When trigonal NbTi2C3 [P-3m1] is calculated with r²SCAN+D3(BJ), the electronic density of states near the Fermi level (within about 0.4 eV) is 0.253 states/eV per atom.